| Formula | Case | Method | Remark | Energy of the transition state relative to the neutral passivated site alone and an electron at the conduction edge of Ge [eV] |
|---|---|---|---|---|
| Ge DB backed by three Ge atoms near the Ge(001)/GeO2 interface | 1.5 Å into the Ge from interface 2, total charge -1, reaction: Ge-H → bare Ge + H in a nearby bond | HISS | one path at one site in one model; the bonds that change differ from those named; not checked against measurements | 1.89 |